Calculated properties

With rVV10, we obtain for Ta4CN3 (Pm, monoclinic) a density of states within about 0.2 eV of the Fermi energy of 0.477 states/eV per atom.

With DFT-LDA, we obtain for Ti3Pt (Pm-3n, cubic) (+4.5% shear strain between [001] and [110]) a density of states within about 0.2 eV of the Fermi energy of 1.250 states/eV per atom.

Calculations on TaV2W3C3 (P3m1, trigonal) (on the lattice of TaNb2W3C3) with DFT (PBEsol) yield a density of states within about 0.2 eV of the Fermi energy of 0.439 states/eV per atom.

Calculations on BaAu2Ga2 (I4/mmm, tetragonal) (+2.25% uniaxial strain along [001], other dimensions held) with DFT-LDA yield a density of states within about 0.2 eV of the Fermi energy of 0.571 states/eV per atom, an E_strained − E_unstrained of 3.214 meV per atom and a uniaxial stress (+ tensile, − compressive) of 2.028 GPa.

Calculations on AgCuSn (Amm2, orthorhombic) with DFT-LDA yield a density of states within about 0.2 eV of the Fermi energy of 0.329 states/eV per atom and a mean Fermi speed of 9.745 10⁵ m/s.

With WC, we obtain for LaTaSbO (P4/nmm) a density of states within about 0.2 eV of the Fermi energy of 0.594 states/eV per atom.

Calculations on MnFe2ZnN (P4/mmm, tetragonal) (+2% biaxial strain in the (110) plane) with vdW-DF-C09 yield a density of states within about 0.2 eV of the Fermi energy of 1.012 states/eV per atom, a spin polarization ratio near the Fermi energy of -38.78 % and a maximum local spin moment of 2.903 μB.

With DFT-LDA, we obtain for TaVTi4Ga2 (I4/mmm, tetragonal) a density of states within about 0.2 eV of the Fermi energy of 1.397 states/eV per atom, a spin polarization ratio near the Fermi energy of -9.95 % and a maximum local spin moment of 0.604 μB.

With HSEsol+SOC, we obtain for AgLaPt (P4/nmm) (on the lattice of MgLaPt) a density of states within about 0.2 eV of the Fermi energy of 0.378 states/eV per atom.

Calculations on Y3RuNi2 (P4/mmm, tetragonal) with r2SCAN+rVV10 yield a density of states within about 0.2 eV of the Fermi energy of 0.531 states/eV per atom.

With r2SCAN meta-GGA, we obtain for Sr2CuAuO4 (P4/mmm) a density of states within about 0.2 eV of the Fermi energy of 0.600 states/eV per atom, a spin polarization ratio near the Fermi energy of -51.18 % and a maximum local spin moment of 0.099 μB.

With r2SCAN meta-GGA, we obtain for TaTiN (P31m, trigonal) a density of states within about 0.2 eV of the Fermi energy of 0.362 states/eV per atom.

With r2SCAN+D3(BJ), we obtain for BaAuSi2Ge (I4mm, tetragonal) a density of states within about 0.2 eV of the Fermi energy of 0.217 states/eV per atom.

Calculations on Pt3Au2 (P-3m1) with MS0 yield a density of states within about 0.2 eV of the Fermi energy of 0.903 states/eV per atom.

Calculations on LaYCu2Ge2 (P-3m1) with optB86b-vdW yield a density of states within about 0.2 eV of the Fermi energy of 0.327 states/eV per atom.

With DFT-LDA, we obtain for Y4Au3Li (P4/mmm, tetragonal) a density of states within about 0.2 eV of the Fermi energy of 0.702 states/eV per atom.

With r2SCAN meta-GGA, we obtain for Ti4Ta4CrMo (P-1, triclinic) (-2.4% biaxial strain in the (001) plane) a density of states within about 0.2 eV of the Fermi energy of 1.186 states/eV per atom, an E_strained − E_unstrained of 16.95 meV per atom and a mean in-plane normal stress in the tension-positive convention of -6.773 GPa.

Calculations on TiZrMo4 (F-43m) with EV93 yield a density of states within about 0.2 eV of the Fermi energy of 0.574 states/eV per atom.

With DFT (PBEsol), we obtain for BaAu2In2 (I4/mmm) a density of states within about 0.2 eV of the Fermi energy of 0.595 states/eV per atom, an arithmetic mean of the Voigt and Reuss shear moduli of 19.77 GPa, a Young's modulus (Voigt–Reuss–Hill average) of 53.89 GPa, a stiffness matrix element C11 of 87.19 GPa, a stiffness matrix element C12 of 46.49 GPa and a stiffness matrix element C13 of 59.20 GPa.

With LAK, we obtain for ZrTa5Pt2 (P-4m2, tetragonal) (on the lattice of TiTa5Pt2) a density of states within about 0.2 eV of the Fermi energy of 0.665 states/eV per atom.

Calculations on Y2ZnAl3 (P3m1) (on the lattice of Y2ZnGa3) with DFT (PBEsol) yield a density of states within about 0.2 eV of the Fermi energy of 0.467 states/eV per atom, a polarization-averaged intraband plasma energy of 3.607 eV, a basal-plane Drude plasma energy ħω_p of 3.791 eV, a ħω_p,c of 3.207 eV, a direction-averaged resistivity scaling figure of merit (ρ0λ) of 17.86 10⁻¹⁶ Ω m² and a basal-plane ρλ of 16.77 10⁻¹⁶ Ω m².

With AM05, we obtain for TaMoSi (Ima2, orthorhombic) a density of states within about 0.2 eV of the Fermi energy of 0.796 states/eV per atom.

Calculations on ZrTiNSe (R3m, rhombohedral) with HSE06 hybrid DFT yield a density of states within about 0.2 eV of the Fermi energy of 0.416 states/eV per atom and a mean Fermi speed of 5.343 10⁵ m/s.

With r2SCAN meta-GGA, we obtain for PdAl4Si (R-3m, rhombohedral) a density of states within about 0.2 eV of the Fermi energy of 0.293 states/eV per atom.